When CrSiTe3 (R-3) is calculated with r²SCAN+rVV10, the ΔH$_f$ is -0.32 eV per atom. When RbMgCrCl$_6$ (P312) (AFM stacking of FM (10$\bar{1}$1) layers) is calculated with B3LYP, the net magnetization is 0.00 μ_B/atom.